DFT results

IrCuSn4 (I4/mcm, no. 140) by r²SCAN → unscreened plasma energy of free electrons 2.48 eV, least unscreened plasma energy over polarisations 2.05 eV, lowest plasmon 14.24 eV, sunlight absorbed by an opaque piece 40 %, daylight through a 10 nm film 13 %, width of hyperbolic range 0.00 eV